{"formula": "Mo3CrN4", "sg": "P2/m", "case": "ε_biax = +3% in the (001) plane", "xc": "DFT-PBE", "remark": "doubtful", "volume [Å³ per atom]": 10}